First-principles data

| compound | symmetry | method | remark | result |
|---|---|---|---|---|
| NaSn(HPO4)F | Pnma | r²SCAN and r²SCAN+rVV10 | - | electronic contribution to the dielectric constant 2.94; index of refraction (n) 1.72; birefringence Δn 0.136; sub-gap reflectivity R 0.069; electronic polarizability α_e 10.7 Å³ per formula unit; maximum polar LO phonon wavenumber 3444 cm⁻¹ |
| BaYGe4N7 | P63mc | r²SCAN | - | mean on-site interatomic force constant (IFC) for Ba 79 N/m; mean on-site interatomic force constant (IFC) for Y 224 N/m; mean on-site interatomic force constant (IFC) for Ge 429 N/m; mean on-site interatomic force constant (IFC) for N 282 N/m |
| BaLa2F8 | #12 | r²SCAN | has imaginary modes | most negative phonon frequency -47 cm⁻¹; maximum phonon wavenumber 462 cm⁻¹; highest zone-center longitudinal optical phonon frequency 462 cm⁻¹ |
| Fe2Co3Ge | #164 | r²SCAN | - | root-mean-square displacement of iron along the c axis at 298 K 0.061 angstrom; Fe RMS displacement ⊥ c at 298 K 0.060 angstrom; root-mean-square displacement of cobalt along the c axis at 298 K 0.062 angstrom; Co RMS displacement ⊥ c at 298 K 0.062 angstrom; root-mean-square displacement of germanium along the c axis at 298 K 0.064 angstrom; Ge RMS displacement ⊥ c at 298 K 0.063 angstrom |